Computed values

At the r2SCAN+U+rVV10 level, C$_4$H$_{20}$MnN$_4$O$_{18}$V$_6$ (P$\bar{1}$) shows a magnetization M of 0.09 μ_B/atom.